r2SCAN predicts that PbCu<sub>2</sub>GeS<sub>4</sub> [I-42m] has a ΔH<sub>f</sub> of -0.42 eV per atom.
r2SCAN gives Sr<sub>2</sub>BiVO<sub>6</sub> [Cmc2<sub>1</sub>] a hydrostatic bulk modulus of 53.6 GPa.
r2SCAN+rVV10 gives BaSnS<sub>2</sub> [Pnma] a m*<sub>DOS</sub> (electrons) of 1.5 m_0, a N<sub>c</sub> at 300 K of 4.6e+19 per cm³, a CB1–CB2 separation of 0.00 eV, a hole effective mass m<sub>h</sub>* of 0.86 m_0, a m<sub>h</sub>* (DOS) of 0.97 m_0 and a N<sub>v</sub> at 300 K of 2.4e+19 per cm³.
r2SCAN+rVV10 gives C<sub>34</sub>H<sub>32</sub>N<sub>2</sub>S<sub>2</sub> [P-1] an electron occupation of the 2p subshell per carbon atom of 2.8, a barycentre of the filled part of the C 2p band referenced to the valence band edge E<sub>v</sub> of -5.24 eV, an electron occupation of the 1s subshell per hydrogen atom of 0.7, a barycentre of the filled part of the H 1s band referenced to the valence band edge E<sub>v</sub> of -5.87 eV, an electron occupation of the 2p subshell per nitrogen atom of 3.5 and a barycentre of the filled part of the N 2p band referenced to the valence band edge E<sub>v</sub> of -4.39 eV.
r2SCAN+U+rVV10 shifted to the HSE06 gap predicts that MnAl<sub>2</sub>Cl<sub>8</sub> [C2/c] has a refractive index at 589 nm normal to the bc plane of 1.70, a refractive index n along [010] at λ = 589 nm of 1.72 and a c-axis refractive index at 589 nm of 1.72.
HSE06 predicts that Tl<sub>2</sub>VBr<sub>4</sub> [Pbam] has a calculated E<sub>g</sub>^dir of 2.11 eV and a calculated electronic band gap E<sub>g</sub> with SOC included of 1.81 eV.
r2SCAN+U gives Sr<sub>2</sub>CrTaO<sub>6</sub> [I4/m] a maximum spin moment within an atomic sphere of 2.38 Bohr magnetons.
r2SCAN+rVV10 predicts that CsCl-type SrTe [Pm-3m] has a hydrostatic pressure coefficient of the energy gap of -41.5 meV/GPa, a calculated band-gap deformation potential dE_g/d ln V of 1.66 eV, a calculated direct band gap deformation potential ∂E<sub>g</sub>,dir/∂ln V of 1.66 eV and a hydrostatic bulk modulus of 40.1 GPa. Experimentally, SrTe (Fm-3m) has a bulk modulus of 40 GPa.
r2SCAN+rVV10 gives LaSb<sub>3</sub>S<sub>6</sub> [P2<sub>1</sub>/m] a ΔH<sub>f</sub> of -0.87 eV per atom.
r2SCAN+rVV10 predicts that Ga2SnTe4 [Cccm] has a V<sub>zz</sub>(Ga) of 0.94 ×10²¹ V/m², a η of the EFG at Ga of 0.90, a magnitude of the Ga quadrupole coupling constant of 3.87 MHz, a highest zero-field quadrupole resonance frequency of the Ga nuclei of 2.18 MHz, a V<sub>zz</sub>(Sn) of 2.93 ×10²¹ V/m² and a η of the EFG at Sn of 0.98.
r2SCAN predicts that MnCu<sub>4</sub> [I4/m] has a C11 of 201 GPa, a C12 of 101 GPa, a C13 of 127 GPa, a C33 of 177 GPa, a C44 of 98.8 GPa and a C66 of 68.9 GPa.
r2SCAN shifted to the HSE06 gap gives Ca<sub>2</sub>PbHfO<sub>6</sub> [P2<sub>1</sub>/c] a refractive index approximately perpendicular to (001) at a wavelength of 589 nm of 2.09, an index of refraction at 589 nm along a principal axis tilted 6° from a of 2.10 and a refractive index n along [010] at λ = 589 nm of 2.11.
r2SCAN predicts that ZrIrPdIn [F-43m] has an unscreened Drude ħω_p of 4.53 eV, a lowest plasmon energy of 13.20 eV, a percentage of solar radiation absorbed by an opaque slab of 46 %, a visible light transmission (VLT) through a 10 nm film of 34 % and a mean interband ε″ (800–2500 nm) of 34.
r2SCAN predicts that Pd<sub>3</sub>Sb<sub>2</sub>S<sub>2</sub> [I2<sub>1</sub>3] has an interband imaginary permittivity ε″ at 0.5 eV of 68, an interband imaginary permittivity ε″ at 0.75 eV of 57, an interband imaginary permittivity ε″ at 1 eV of 42, an interband imaginary permittivity ε″ at 1.25 eV of 36, an interband imaginary permittivity ε″ at 1.5 eV of 25 and an interband imaginary permittivity ε″ at 2 eV of 17.
r2SCAN predicts that LaPtGa<sub>2</sub> [Cmcm] has a DOS at the Fermi level of 0.68 per eV per atom.
r2SCAN gives LiMgAs [F-43m] a bulk modulus K of 51 GPa.
r2SCAN predicts that NaMnO4 [P21/c] has an electron occupation of the 3d subshell per manganese atom of 4.7, a barycentre of the filled part of the Mn 3d band referenced to the valence band edge E<sub>v</sub> of -4.17 eV, an electron occupation of the 2p subshell per oxygen atom of 4.6 and a barycentre of the filled part of the O 2p band referenced to the valence band edge E<sub>v</sub> of -1.98 eV.
r2SCAN gives Y<sub>2</sub>Ru<sub>2</sub>In<sub>3</sub> [C2/m] a resistivity–mean free path product along the worst axis of 25.7 ×10⁻¹⁶ Ω m².
r2SCAN+U gives FeScIrO<sub>6</sub> [P-31c] an average electron effective mass of 0.99 m_0.
HSE06 gives CdOH [C2/m] a calculated E<sub>g</sub>^dir of 2.83 eV and a calculated electronic band gap E<sub>g</sub> with SOC included of 0.99 eV.
r2SCAN gives Tl<sub>2</sub>Ni<sub>3</sub>PtSe<sub>6</sub> [P-3m1] a calculated E<sub>g</sub>^dir of 0.59 eV and a calculated electronic band gap E<sub>g</sub> with SOC included of 0.12 eV.
r2SCAN+rVV10 predicts that Cs<sub>2</sub>La<sub>2</sub>PaS<sub>6</sub> [C2/m] has a magnitude of the La quadrupole coupling constant of 40.7 MHz and a highest zero-field quadrupole resonance frequency of the La nuclei of 8.73 MHz.
r2SCAN shifted to the HSE06 gap predicts that AgHgPS<sub>4</sub> [Pc] has a refractive index n along [010] at λ = 589 nm of 2.70, an index of refraction at 589 nm along a principal axis tilted 15° from a of 2.77 and a n(589 nm) at 54° from c of 2.78.
r2SCAN gives HfCoPd2 [P4/mmm] a plasma frequency of 2.80 eV, a root-mean-square Fermi velocity of 3.61 ×10⁵ m/s, a ρ<sub>0</sub> × λ of 28.3 ×10⁻¹⁶ Ω m², a min. plasma freq. of 2.28 eV, a maximum plasma frequency of 3.02 eV and a resistivity × MFP along the best axis of 22.4 ×10⁻¹⁶ Ω m².
r2SCAN predicts that LaMg2GeSi [I4mm] has a resistivity–mean free path product along the worst axis of 27.9 ×10⁻¹⁶ Ω m².
r2SCAN gives NbV<sub>3</sub>Mo<sub>2</sub> [P4/mmm] a bandwidth of hyperbolic dispersion of 0.00 eV and a mean interband ε″ (800–2500 nm) of 46.
r2SCAN+rVV10 shifted to the HSE06 gap gives CsYScI6 [C2] a long-wavelength index of refraction of 1.97, an ε<sub>∞</sub> of 3.88, a n(589 nm) of 2.00, a long-wavelength refractive-index anisotropy of 0.189, an optical anisotropy Δn (589 nm) of 0.353 and an absorption threshold for vertical transitions at α = 1 μm⁻¹ of 1.93 eV.
r2SCAN gives CaLaIn<sub>2</sub> [I4/mmm] a lightness (L*) of 79, an a* value of 2, a b* of 4 and a C*<sub>ab</sub> of 4.
HSE06 gives Pt2ScO6 [P-31m] a calculated band gap E<sub>g</sub> of 0.00 eV.
r2SCAN+U predicts that Rb<sub>2</sub>Nb<sub>6</sub>VCl<sub>18</sub> [R-3] has a bulk modulus K of 29 GPa.
HSE06 predicts that LiCa<sub>2</sub>BiSe<sub>4</sub> [P2/m] has a calculated band gap E<sub>g</sub> of 2.24 eV.
r2SCAN gives VNiPt [Imm2] a ⟨V<sub>Bader</sub>⟩(V) of 9.3 Å^3, a ⟨V<sub>Bader</sub>⟩(Ni) of 11.5 Å^3 and a ⟨V<sub>Bader</sub>⟩(Pt) of 17.7 Å^3.